* BeRb2Cs2AsP in R3m, biaxially strained by +1.5% in the (0001) plane: r2SCAN meta-GGA energy difference ΔE with respect to the unstrained lattice 1.775 meV/atom, mean in-plane stress (negative in compression) 0.463 GPa
* wurtzite magnesium selenide, [1-100] axis strained uniaxially by +1.5%: DFT (PBEsol) energy difference ΔE with respect to the unstrained lattice 0.739 meV/atom, uniaxial tensile stress (negative in compression) 0.622 GPa
* Pd3Co in P4/mmm, biaxially strained by +1% in the (001) plane: CHGNet 0.3.0 (machine-learned potential) energy difference ΔE with respect to the unstrained lattice 0.708 meV/atom, mean in-plane stress (negative in compression) 0.723 GPa
* NiCaF6 in R-3, uniaxial ε_[1-100] = +4.5%, ε_⊥ = 0: PET-MAD-S 1.6+D3(BJ) (machine-learned potential) energy difference ΔE with respect to the unstrained lattice 3.424 meV/atom, uniaxial tensile stress (negative in compression) 1.964 GPa
* RhAg2CsF6 in R-3, [11-20] axis strained uniaxially by +1.6%: DFT (PBEsol) energy difference ΔE with respect to the unstrained lattice 0.380 meV/atom, uniaxial tensile stress (negative in compression) 0.445 GPa
* ferroelectric orthorhombic hafnium dioxide, [010] axis strained uniaxially by -2%: vdW-DF energy difference ΔE with respect to the unstrained lattice 4.497 meV/atom, uniaxial tensile stress (negative in compression) -6.106 GPa
* chalcopyrite CuGaS2 in I-42d, +1.5% biaxial strain in the (001) plane, other dimensions held: MS-PBEl energy difference ΔE with respect to the unstrained lattice 3.377 meV/atom, mean in-plane stress (negative in compression) 2.396 GPa
* CuPt-ordered Ga2PAs in R3m, -0.5% biaxial strain in the (0001) plane: r2SCAN meta-GGA energy difference ΔE with respect to the unstrained lattice 0.732 meV/atom, mean in-plane stress (negative in compression) -0.962 GPa
* Cd2Pb2S3Se in R-3m, [1-100]–[0001] shear strain: +3.6%: DFT-LDA energy difference ΔE with respect to the unstrained lattice 3.698 meV/atom, shear stress 1.449 GPa
* MoSnO4 in P213, +3% biaxial strain in the (001) plane: r2SCAN meta-GGA energy difference ΔE with respect to the unstrained lattice 3.477 meV/atom, mean in-plane stress (negative in compression) 1.012 GPa
* rhombohedral arsenic(III) telluride, +1.6% equibiaxial strain in (0001), other strain components zero: r2SCAN+D3(BJ) energy difference ΔE with respect to the unstrained lattice 5.206 meV/atom, mean in-plane stress (negative in compression) 1.789 GPa
* MgBe5S2Te4 in P3m1, +3% uniaxial strain along [0001], other dimensions held: CHGNet 0.3.0+D3(BJ) (machine-learned potential) energy difference ΔE with respect to the unstrained lattice 7.696 meV/atom, uniaxial tensile stress (negative in compression) 3.674 GPa
* Sn2O3 (ditin trioxide) in P2_1/c, biaxially strained by -2.25% in the (001) plane: PET-OMAD-S (machine-learned potential) energy difference ΔE with respect to the unstrained lattice 8.399 meV/atom, mean in-plane stress (negative in compression) -4.454 GPa
* Hg4CdMg2S7 in R3m, biaxially strained by +1.5% in the (0001) plane: AM05 energy difference ΔE with respect to the unstrained lattice 3.288 meV/atom, mean in-plane stress (negative in compression) 1.405 GPa
* Li2TaNbO6 in Amm2, +0.5% biaxial strain in the (001) plane: DFT (PBEsol) energy difference ΔE with respect to the unstrained lattice 0.304 meV/atom, mean in-plane stress (negative in compression) 0.691 GPa
* Si4GeC3 in P-43m, biaxially strained by +0.8% in the (001) plane: PET-MAD-S 1.6 (machine-learned potential) energy difference ΔE with respect to the unstrained lattice 1.488 meV/atom, mean in-plane stress (negative in compression) 2.440 GPa
* triclinic CaGe2O5, +2% equibiaxial strain in (100), other strain components zero: PET-OMat-S (machine-learned potential) energy difference ΔE with respect to the unstrained lattice 8.811 meV/atom, mean in-plane stress (negative in compression) 5.718 GPa
* α′-InAg3, [110]–[001] shear strain: +3.6%: WC (remark: doubtful) energy difference ΔE with respect to the unstrained lattice 1.182 meV/atom
* SiO2 (silicon dioxide) in Ibam, biaxially strained by -3.6% in the (010) plane: r2SCAN+D4 energy difference ΔE with respect to the unstrained lattice 11.31 meV/atom, mean in-plane stress (negative in compression) -4.220 GPa
* Bi4CaSrO8 in Cm, biaxially strained by +2.4% in the (100) plane: r2SCAN+D3(BJ) energy difference ΔE with respect to the unstrained lattice 5.819 meV/atom, mean in-plane stress (negative in compression) 2.182 GPa
* ordered AlP0.5As0.5 in P-4m2, -3% equibiaxial strain in (110), other strain components zero: PET-MAD-S 1.6+D3(BJ) (machine-learned potential) energy difference ΔE with respect to the unstrained lattice 21.83 meV/atom, mean in-plane stress (negative in compression) -5.852 GPa
* Al2In3P4Sb in Imm2, [100] axis strained uniaxially by +0.8%: DFT (PBEsol) energy difference ΔE with respect to the unstrained lattice 0.449 meV/atom, uniaxial tensile stress (negative in compression) 0.721 GPa
* ordered Sn0.125Si0.875 in I-42m, biaxially strained by -2% in the (001) plane: GFN1-xTB (tight binding) energy difference ΔE with respect to the unstrained lattice 7.313 meV/atom, mean in-plane stress (negative in compression) -2.599 GPa
* Zn4OTe3 in P-43m, biaxially strained by +1.5% in the (001) plane: r2SCAN meta-GGA energy difference ΔE with respect to the unstrained lattice 2.380 meV/atom, mean in-plane stress (negative in compression) 1.067 GPa